Computed values

Q: What does r2SCAN+D3(BJ)-ATM give for trigonal YAgS2(11-20) surface (P3m1) (4.0 Å thick)?
A: The VBM depth below vacuum is 5.7 eV.

Task: estimate the r2SCAN+rVV10 result for a two-dimensional structure of monoclinic HfTe5 (hafnium pentatelluride) (Cm) (3 layers thick) (remark: doubtful).
Answer: VBM depth below vacuum 4.8 eV

Q: What does r²SCAN give for rhombohedral Mg2Cd3S4Te(11-20) surface (R3m) (6.3 Å thick)?
A: The VBM depth below vacuum is 5.9 eV.

Q: What does rev-vdW-DF2 give for the (010) surface of InGa3N2Sb2 (Cm) (7.6 Å film)?
A: The VBM depth below vacuum is 4.9 eV.

Q: What does HSE03+SOC give for orthorhombic CsAuTe(001) surface (Pmma) (21.8 Å thick)?
A: The VBM depth below vacuum is 3.7 eV.

Task: estimate the HSE result for monoclinic Tl5Br4I(100) surface (C2/m) (13.5 Å thick).
Answer: VBM depth below vacuum 5.9 eV

Task: estimate the r2SCAN+D3(BJ) result for the (100) surface of Sr2TiO3F2 (P4/nmm) (5.6 Å film).
Answer: VBM depth below vacuum 5.7 eV

Task: estimate the DFT-LDA result for K2NiF4-type calcium orthosilicate(001) surface (17.4 Å thick).
Answer: VBM depth below vacuum 4.3 eV

Q: What does HSE give for a two-dimensional structure of WMo2Se4Te2 (remark: doubtful)?
A: The VBM depth below vacuum is 5.8 eV.

Q: What does r²SCAN give for orthorhombic Hg3S2Se(010) surface (Cmc2_1) (7.3 Å thick)?
A: The VBM depth below vacuum is 5.7 eV.

Task: estimate the HSE result for monoclinic BaTiS4(001) surface (C2/c) (11.1 Å thick).
Answer: VBM depth below vacuum 5.8 eV

Q: What does DFT-LDA give for the (110) face of orthorhombic GaTaO4 (gallium orthotantalate) (Pnc2) (8.5 Å thick)?
A: The VBM depth below vacuum is 8.6 eV.

Q: What does GGA-PBEsol give for orthorhombic HgZn3STe3(010) surface (Amm2) (12.7 Å thick)?
A: The VBM depth below vacuum is 5.1 eV.

Task: estimate the GGA-PBEsol result for orthorhombic MgCd2SSe2(010) surface (Cmc2_1) (7.3 Å thick).
Answer: VBM depth below vacuum 6.0 eV

Task: estimate the GGA-PBEsol result for tetragonal MgCdSSe(110) surface (P4/mmm) (10.9 Å thick).
Answer: VBM depth below vacuum 5.0 eV

Q: What does GGA-PBEsol give for the (100) surface of Sr2MgBi2 (Cmc21) (4.9 Å film)?
A: The VBM depth below vacuum is 3.9 eV.